VIr2Rh [P4/mmm] was studied in RPA@r2SCAN, where its formation energy referenced to the Pm-3m phases of VIr3 and VRh3 equals -7.163 meV per atom.